When CsRbSc2S4 (Pm) is calculated with WC (remark: doubtful: it includes the strain energy of another functional's geometry), the mixing energy relative to CsScS2 and RbScS2 in the R3m structure is 4.213 meV atom⁻¹.